Crystal & Space group & Case & Method & Result \\
\hline
CdAlSbTe & R3m & - & r2SCAN+rVV10 & κ$_{lat}$ along the a axis at 300 K from the phonon Boltzmann equation in r2SCAN 9.03 W/(m·K); lattice contribution to the thermal conductivity along b at 300 K (Boltzmann transport, r2SCAN meta-GGA) 9.03 W/(m·K); κ$_{ph}$ ∥ c (300 K, BTE, r2SCAN) 6.55 W/(m·K); phonon mean-free-path at a normalised accumulated thermal conductivity of 0.5 at 300 K (Peierls–Boltzmann equation, r²SCAN) 54.0 nm; average LTC at 300 K excluding isotope scattering, from r2SCAN Boltzmann transport calculations 8.36 W/(m·K); fractional four-phonon contribution to the inverse lifetime of heat-carrying phonons at 300 K from Boltzmann transport theory at the r2SCAN level 21.4 % \\
Sr$_{3}$MoN$_{4}$ & Pbca & - & DFT-HSE06 & magnetization M 0.00 μB/atom \\
Y$_{5}$As$_{4}$Te & Immm & - & r2SCAN+rVV10 & E$_{f}$ -1.81 eV/atom \\
Ba2Zn2ClF7 & P21/m & - & Boltzmann equation in r2SCAN & mean phonon Γ/ω at 300 K (r2SCAN BTE) 10.00 % \\
Sr$_{4}$MgIn$_{3}$ & Im-3m & - & DFT-r2SCAN & signed spin polarisation of the current (majority +, minority −) 0.00 %; lowest Drude plasma frequency in any crystal direction 3.39 eV; maximum plasma frequency over all directions 3.39 eV; ρλ 33.5 10⁻¹⁶ Ω m²; (ρλ)_min (best transport axis) 33.5 10⁻¹⁶ Ω m²; resistivity scaling figure of merit ρ$_{0}$ × λ (worst axis) 33.5 10⁻¹⁶ Ω m² \\
FeAl3Si2 & Pbcn & - & phonons alone in r2SCAN, at 300 K & electronic mean free path ℓ at T = 300 K calculated with r²SCAN 3.7 nm \\
K$_{2}$ZrGe$_{2}$O$_{7}$ & C2/c & - & DFT (LDA) & magnetization M 0.00 μB/atom \\
HgSb2 & I4122 & (100) surface & r2SCAN+rVV10 & surface energy γ 0.44 J/m2 \\